We ran r2SCAN on a vanadium-on-Ta substitution in Ta2Ni3Zn [P6_3/mmc] (1/12 substitution) and found that its cell length a is 4.833 Å, its cell parameter along the c axis is 7.713 Å, its ⟨dNN⟩ (dopant site, 16-fold coordination) is 2.820 Å and its relative change in volume per atom is -0.309 %. When a Mn-on-Cu substitution (Mn(Cu)) (12-fold site) in Ag5Cu3 [C2/m] (1/9 substitution) is calculated with r2SCAN, the cell length a is 9.465 Å, the lattice constant b is 2.861 Å, the cell parameter along the c axis is 9.395 Å, the ⟨dNN⟩ (dopant site, 12-fold coordination) is 2.717 Å and the relative change in volume per atom is 1.211 %. We ran r2SCAN on the (110) face of V5Mo4 [I4/mmm] (slab thickness = 19.3 Å) and found that its work function Φ is 4.75 eV. When the (11-20) face of TaWC2 [P-6m2] (slab thickness = 5.9 Å) is calculated with r2SCAN, the surface energy is 3.31 J/m^2. We ran r2SCAN on Au4Ag2Li3 [C2/m] and found that its V/N is 16.3 Å³/atom. We ran TPSS on Ni6Zn2C [Fm-3m] and found that its density of states within about 0.4 eV of the Fermi energy is 0.483 states/eV per atom. When the (010) face of Zn3SSe2 [Cc] (slab thickness = 17.6 Å) is calculated with r2SCAN, the ionization potential is 6.01 eV. We ran optPBE-vdW on Mg5Pt6In [Immm] and found that its formation energy per atom is -0.84 eV atom⁻¹. When a Hf-on-Zr substitution (Hf(Zr)) in ZrIrPtZn [I-4m2] (1/8 substitution) is calculated with LDA (remark: doubtful: it includes the strain energy of another functional's geometry), the substitutional energy is -0.20 eV. When a neutral missing Al atom (v(Al)) (12-fold site) in In6Al7 [R-3m] (Al-rich limit, 26-atom supercell) is calculated with HSE06 (remark: doubtful: it includes the strain energy of another functional's geometry), the defect formation energy is 0.17 eV. When Mg3Zn2Cd4Se9 [Cm] is calculated with PET-MAD-S 1.6 (machine-learned potential), the formation energy per atom is -1.02 eV atom⁻¹. When a neutral Mg-on-Sb antisite defect (Mg(Sb)) in Mg2Pt5Sb [Pbam] (32-atom cell, chemical potentials of the pure elements) is calculated with PBEsol, the defect formation energy is -1.04 eV. We ran r2SCAN+rVV10 on the (010) face of Y2NiGe [P2_1/m] (slab thickness = 6.1 Å) and found that its surface energy is 1.57 J/m^2. We ran SevenNet-0 (machine-learned potential) on Nb4WMo5 [P4/mmm] and found that its V/N is 16.9 Å³/atom. When Sc2HfIn3 [P4/mmm] is calculated with r2SCAN+D3(BJ)-ATM, the V/N is 21.6 Å³/atom. When RbHgBiBr6 [P312] is calculated with PBEsol, the bulk modulus is 11 GPa. We ran HSE06 on Mg2NiAg [P4/mmm] and found that its density of states within about 0.4 eV of the Fermi energy is 0.327 states/eV per atom. When CaWO4 [C2/c] is calculated with r2SCAN, the cell length a is 7.414 Å, the lattice constant b is 11.34 Å and the cell parameter along the c axis is 5.243 Å. When HfSTe [P2/m] is calculated with HSE12, the calculated band gap is 0.00 eV. When a neutral Zn-on-Si antisite in Nb4ZnSi [P4/mcc] (24-atom cell, from the pure elements) is calculated with r2SCAN, the defect formation energy is 1.87 eV. We ran HSEsol on a Pt-on-Rh substitution (Pt(Rh)) in a sheet of RhAlCl6 (1/4 substitution) and found that its ionization potential is 7.04 eV. When an I-on-Te substitution (I(Te)) in NiIn2Te4 [I-4] (1/20 substitution) is calculated with r2SCAN, the substitutional energy is -1.69 eV. When a neutral Cu-on-Pt antisite (next to 2 Cu and 10 Pt) in Pt8Cu [I4/mmm] (27-atom cell, Pt-rich) is calculated with PET-MAD-S 1.6 (machine-learned potential), the defect formation energy is 0.09 eV. We ran PBEsol on Cr2NiB2 [Immm] and found that its elastic-constant Debye temperature TD is 827.8 K. We ran vdW-DF-cx on Mg3La2YZn6In3 [F222] and found that its density of states within about 0.4 eV of the Fermi energy is 0.534 states/eV per atom. We ran PBEsol on a Se-on-Te substitution (Se(Te)) in Pt2Bi3Te [P-3] (1/6 substitution) and found that its substitutional energy is 0.09 eV. We ran r2SCAN on a neutral missing O atom (v(O)) (site 3 of 3) in FeTeO3F [P2_1/c] (calculated in a cell of 48 atoms) (remark: not the ground state) and found that its total magnetic moment per cell is 38 Bohr magnetons and its largest atomic spin magnetic moment is 4.054 Bohr magnetons. We ran HSE06 on a neutral Se vacancy (site 2 of 2) in CdZn7Se2Te6 [Pmm2] (32-atom cell) and found that its calculated largest energy gap near the Fermi level is 2.139 eV and its calculated highest occupied to lowest unoccupied eigenvalue gap is 2.139 eV. We ran optB88-vdW on the (110) surface of HfAlC2 [P4/mmm] (6.8 Å film) and found that its calculated band gap is 0.00 eV. When the (0001) face of Ag7Cu2 [R-3] (slab thickness = 13.6 Å) is calculated with r2SCAN+rVV10, the density of states within about 0.2 eV of the Fermi energy is 0.291 states/eV per atom. When Y4SnC2Bi [P-6m2] is calculated with PBEsol, the formation energy per atom is -0.64 eV atom⁻¹. When a neutral native In interstitial (In(i)) in ScInGe2O7 [C2] (calculated in a cell of 33 atoms) is calculated with HSE06, the calculated largest energy gap near the Fermi level is 2.250 eV and the calculated highest occupied to lowest unoccupied eigenvalue gap is 0.000 eV.